Simulation summary

Within r²SCAN+rVV10, lone Pt atom on a free-standing 1H-MoS2 sheet, one layer thick, with Re substituting for one Mo (remark: this method missed its lab check; a lower state that displaces an atom of the sheet isn't counted) is found to have an energy of the most strongly bound site measured from the adatom state on the pristine sheet of -0.10 eV.